Simulation summary

SnO2(110) [P4_2/mnm]/Na3OCl(110) [Pm-3m] junction, lattice match 2 by r2SCAN+rVV10 → work of separation 0.662 J m⁻², d_min (film–substrate) 2.26 Å, interface dipole 2.65 eV
Pm-3m PrHg(100) on Cmce Ba2PdF6(100) by r2SCAN+rVV10 (remark: this method failed a lab check: work of separation) → work of separation 4.89 J m⁻²
Ti5Se4(110) [I4/m]/Ni(100) [Fm-3m] junction by r2SCAN+rVV10 → work of separation 2.19 J m⁻², d_min (film–substrate) 2.30 Å, work function difference (film minus the substrate) -1.41 eV
ZnGeP2(100) [I-42d]/ZnS(100) [F-43m] junction, lattice match 2 by r2SCAN+rVV10 → work of separation 1.84 J m⁻², d_min (film–substrate) 2.28 Å, interface dipole 0.169 eV
Ca2ZnN2(001) [I4/mmm]/Si(100) [Fd-3m] junction, lattice match 2 by r2SCAN+rVV10 → work of separation 0.764 J m⁻², d_min (film–substrate) 3.09 Å, interface dipole -3.40 eV
Ca3GeO(121) [Imma]/SnO2(110) [P4_2/mnm] junction by r2SCAN+rVV10 → work of separation 1.88 J m⁻², d_min (film–substrate) 2.29 Å, interface dipole -3.58 eV
ZrSiS(001) [P4/nmm]/Cu(111) [Fm-3m] junction, lattice match 4 by r2SCAN+rVV10 → work of separation 1.39 J m⁻², d_min (film–substrate) 2.22 Å, work function difference (film minus the substrate) -0.0611 eV
VH2(111) [Fm-3m]/Ru(10-11) [P6_3/mmc] junction by r2SCAN+rVV10 → work of separation 4.15 J m⁻², d_min (film–substrate) 1.77 Å, work function difference (film minus the substrate) -0.496 eV
Na(110) [Im-3m]/V2C(010) [Pbcn] junction, lattice match 3 by r2SCAN+rVV10 → work of separation 1.32 J m⁻², d_min (film–substrate) 2.52 Å, work function difference (film minus the substrate) -0.862 eV
Dy(0001) [P6_3/mmc]/SrMg2Sb2(0001) [P-3m1] junction, lattice match 2 by r2SCAN+rVV10 (remark: this method failed a lab check: work of separation) → work of separation 1.46 J m⁻²
Fe(110) on top of MoC(10−11) by r2SCAN+rVV10 → work of separation 4.33 J m⁻², work of adhesion W_ad (at most 2γ_metal) 4.33 J m⁻², contact angle 58.3 °, film–substrate separation 2.02 Å
Pt2Te3(0001) [R-3m]/Ni5Ge3(100) [C2] junction by r2SCAN+rVV10 → work of separation 1.49 J m⁻², d_min (film–substrate) 2.47 Å, work function difference (film minus the substrate) -0.183 eV